Calculated properties

Task: estimate the r²SCAN result for La8As3P3N (space group R-3m).
Answer: lattice constant a 8.505 Å and cell parameter along the c axis 21.02 Å